| Compound | Case | Method | ∠O–O–P [°] |
|---|---|---|---|
| alpha-quartz silica | O(i)-P(Si), charge +1, C1 symmetry, atom: the defect's O, with 1 O and 1 P as neighbours | r2SCAN meta-GGA | 102 |